DFT results

Compound	Symmetry	Case	Theory	Remark	Result
Au1 C1 Nb2	R-3m	-	DFT (PBEsol)	-	density of states within about 0.4 eV of the Fermi level 0.499 states/eV per atom
Nb1 Pt9 Zn2	P4/mmm	-	hybrid DFT (HSE06)	-	density of states within about 0.4 eV of the Fermi level 0.479 states/eV per atom
Chevrel-phase NaMo6Se8	-	-	hybrid DFT (HSE06)	-	density of states within about 0.4 eV of the Fermi level 0.348 states/eV per atom
Al4 Nb1 Ru1 Ti2	Pmmm	-	DFT (PBEsol)	-	density of states within about 0.4 eV of the Fermi level 0.644 states/eV per atom
C1 Hf4 N7 Zr4	Cm	-	v2-sregTM	-	density of states within about 0.4 eV of the Fermi level 0.297 states/eV per atom
Al8 Mo3	C2/m	-	r2SCAN+SOC	doubtful: the average over energy may be far from the value at the Fermi level itself, and can even change the other way	density of states within about 0.4 eV of the Fermi level 0.165 states/eV per atom
F1 N1 Pd1	P-1	Cl-on-F substitution (ClF), 1 out of 12	hybrid DFT (HSE06)	-	density of states within about 0.4 eV of the Fermi level 0.127 states/eV per atom
Mo1 S8 Ta2 Zr1	Pmm2	neutral Ta vacancy (VTa) (site 2 of 2), 24-atom host supercell	DFT (PBEsol)	doubtful: the cell, or its vacuum, may be too small for this result	density of states within about 0.4 eV of the Fermi level 0.497 states/eV per atom; net spin moment of the cell 0.000 μB; largest spin moment on one atom 0.000 μB
Pt1 Sn3 Sr3	P-1	neutral Sr vacancy (VSr) (15-fold site), 28-atom host supercell	hybrid DFT (HSE06)	-	density of states within about 0.4 eV of the Fermi level 0.374 states/eV per atom
Co1 S2 Te1	R-3m	P-on-S substitution (PS), 7.14% P doping	DFT (r2SCAN)	doubtful: the cells may differ in a second way, such as a distortion that only some of them made, so their differences needn't come from the stated change	density of states within about 0.4 eV of the Fermi level 0.299 states/eV per atom
Nb2 Pt3 S8 Se2	P-3m1	neutral Se vacancy (VSe), 45-atom host supercell	rVV10	doubtful: the cells may differ in a second way, such as a distortion that only some of them made, so their differences needn't come from the stated change	density of states within about 0.4 eV of the Fermi level 0.352 states/eV per atom
YPtAg	P21/m	-	DFT (LDA)	-	density of states within about 0.4 eV of the Fermi level 0.468 states/eV per atom